{"formula": "pair of neutral Be and Nb atoms in vacuum", "case": "lowest electronic state found, relative to the separate atoms", "xc": "scalar-relativistic MP2", "remark": "not checked against measurements", "interaction potential at an internuclear distance of 0.8 Å [eV]": 84.90, "interaction potential at an internuclear distance of 0.9 Å [eV]": 52.61, "interaction potential at an internuclear distance of 1 Å [eV]": 32.52, "interaction potential at an internuclear distance of 1.1 Å [eV]": 20.31, "interaction potential at an internuclear distance of 1.2 Å [eV]": 13.07, "interaction potential at an internuclear distance of 1.3 Å [eV]": 8.833}
{"formula": "an isolated pair of neutral S and Pt atoms", "case": "lowest electronic state found, relative to the separate atoms", "xc": "scalar-relativistic Hartree-Fock", "remark": "not checked against measurements; lacks spin-orbit coupling, which matters here", "interaction potential at an internuclear distance of 1 Å [eV]": 130.7, "interaction potential at an internuclear distance of 1.1 Å [eV]": 80.40, "interaction potential at an internuclear distance of 1.2 Å [eV]": 49.44, "interaction potential at an internuclear distance of 1.3 Å [eV]": 30.09, "interaction potential at an internuclear distance of 1.4 Å [eV]": 17.77, "interaction potential at an internuclear distance of 1.5 Å [eV]": 9.887}